Simulation summary

hexagonal Rb3Tl3Cr2Se6 in P-62m, #189 by DFT (PBE) -> mass per unit volume 4.80 g cm⁻³, energy relative to the most stable decomposition products 15 meV atom⁻¹, cohesive energy 2.98 eV per atom
tetragonal lanthanum fluoroselenide by DFT (r2SCAN) -> formation energy -3.34 eV per atom
trigonal MgRu2O6 in P312, #149 by DFT (r2SCAN) -> maximum atomic magnetic moment μ_max 1.18 μB, μ_0M_s 0.00 T, abs(P(E_F)) 61 %
monoclinic chromium(IV) fluoride in P21/c, #14 by r2SCAN+U -> mass per unit volume 3.49 g cm⁻³; vs experiment: CrF4 (amorphous): density 2.89 g/cm³
Ag3Sb in Fm-3m by DFT (r2SCAN) -> mass per unit volume 9.36 g cm⁻³, cohesive energy 2.67 eV per atom, N(E_F) 0.234 per eV per atom; vs experiment: Ag3Sb (dyscrasite, Pmm2): density 9.712 g/cm³ (measured on natural mineral)
tetragonal PbSnS2 in P4/mmm, #123 by DFT (PBE) -> magnetic moment per atom 0.00 μ_B/atom
Cs2Rb7I9 in Fmmm by DFT (PBE) -> magnetic moment per atom 0.00 μ_B/atom
cubic BHS in P213, #198 by DFT (r2SCAN) -> mass per unit volume 2.21 g cm⁻³, energy relative to the most stable decomposition products -31 meV atom⁻¹, cohesive energy 4.15 eV per atom
rhombohedral Ga2Zr3N4 in R-3m, #166 by DFT (PBE) -> formation energy -1.13 eV per atom
orthorhombic Cs4MnS4 in Immm, #71 by r2SCAN+rVV10 -> maximum atomic magnetic moment μ_max 4.13 μB, μ_0M_s 0.00 T, E(lowest non-FM order) − E(FM) -125 meV per magnetic atom
trigonal Na2PdC2 in P-3m1, #164 by DFT (r2SCAN) -> formation energy -0.04 eV per atom
monoclinic Li4PdPt2O8 in C2/m, #12 by DFT (r2SCAN) -> mass per unit volume 6.91 g cm⁻³, energy relative to the most stable decomposition products 40 meV atom⁻¹, cohesive energy 4.23 eV per atom